## SrMgAg₂ (No. 62), partner: Mg(0001)
r2SCAN results
W_adh with Mg(0001) (DFT, r²SCAN): 0.90 J/m2

## Hf2Se (P63/mmc)
r2SCAN results
W_adh with Mg(0001) (DFT, r²SCAN): 0.72 J/m2
γ_int with Mg(0001) (r2SCAN): 1.15 J/m2
r2SCAN wetting ratio with Mg(0001): 0.591

## Ba₂Ga₃Ge (No. 69)
r2SCAN results
W_adh with Mg(0001) (DFT, r²SCAN): 0.78 J/m2

## CaF2-type nickel disilicide
r2SCAN results
W_adh with Mg(0001) (DFT, r²SCAN): 1.61 J/m2

## LaPt₂Al₅ (No. 71)
r2SCAN results
W_adh with Mg(0001) (DFT, r²SCAN): 1.45 J/m2
r2SCAN wetting ratio with Mg(0001): 1.184

## cadmium polonide (No. 216)
r2SCAN results
W_adh with Mg(0001) (DFT, r²SCAN): 0.50 J/m2
γ_int with Mg(0001) (r2SCAN): 0.32 J/m2
r2SCAN wetting ratio with Mg(0001): 0.413

## Zr₂CuGa₃ (No. 8)
r2SCAN results
W_adh with Mg(0001) (DFT, r²SCAN): 1.78 J/m2

## ZrNi₂Al₅ (No. 139)
r2SCAN results
W_adh with Mg(0001) (DFT, r²SCAN): 1.75 J/m2
γ_int with Mg(0001) (r2SCAN): 0.61 J/m2
r2SCAN wetting ratio with Mg(0001): 1.437